## substitutional Fe on an In site with added H near the amorphous HfO<sub>2</sub>/amorphous In<sub>2</sub>O<sub>3</sub> interface, a-In<sub>2</sub>O<sub>3</sub> side of interface 1, d = 3.0 Å
HSE06 hybrid DFT results
remark: one site in one model; this method missed its lab check
isotropic Fe-57 hyperfine coupling constant of the atom with the largest spin density, charge state +2: -10.7 MHz